Si(100)-2×1 slab with one NH<sub>2</sub> on every dimer atom on one side of the row and one H on every dimer atom on the other, reaction N-H* + AlMe2(OiPr) → N-AlMe(OiPr)* + CH4 (first ligand exchange), 1.18 nm² cell by HSE06-D3(BJ)//r2SCAN+rVV10 with a ωB97M-V cluster correction (remark: r2SCAN+rVV10 missed its lab check on barriers) -> activation energy from the adsorbed state 1.31 eV, energy of the activated complex with the isolated reactants taken as zero -0.31 eV, back-reaction barrier from the surface-bound products 1.35 eV
amorphous SiO<sub>2</sub> with a surface OH concentration of 4.1 per nm², reaction O-H* + (O)2Si(OEt)2* → (O)3Si(OEt)* + EtOH (later ligand exchange; following O-H* + Si(OEt)4 → O-Si(OEt)3* + EtOH and then O-H* + O-Si(OEt)3* → (O)2Si(OEt)2* + EtOH; the grafted Si is bonded to two O of the surface), 1.45 nm² cell by HSE06-D3(BJ)//r2SCAN+rVV10 (remark: r2SCAN+rVV10 missed its lab check on barriers; may be largely strain; one patch of a glass that a learned potential made) -> activation energy E<sub>a</sub> 1.87 eV, reverse barrier height with respect to the products in their adsorbed state 0.98 eV
otherwise bare GaP(001)-(2×4) with surface heterodimers, reaction C2H5* → H* + C2H4(g) (β-hydride elimination; the group's β H atom goes to a surface P atom that is bonded to its site) at the two atoms of one dimer (Ga-C2H5 and bare P), 2.36 nm² cell by rev-vdW-DF2//r2SCAN+rVV10 (remark: not checked against measurements) -> activation energy E<sub>a</sub> 1.09 eV, reverse barrier height with respect to the products in their adsorbed state 0.28 eV, energetic span of the reaction path, desorption included (largest rise from any state to a later one) 1.09 eV
OH-terminated amorphous Al<sub>2</sub>O<sub>3</sub> (7.2 OH nm⁻²), reaction APTES → C9H22NO3Si* + H* (by N-H scission; APTES = (3-aminopropyl)triethoxysilane), 1.11 nm² cell by rev-vdW-DF2//r2SCAN+rVV10 (remark: r2SCAN+rVV10 missed its lab check on barriers; crowded by its periodic images; one patch of a glass that a learned potential made; the slab has a lower form) -> activation barrier from the adsorbed state 1.48 eV, transition-state level, with the zero of energy at the separated reactants -0.60 eV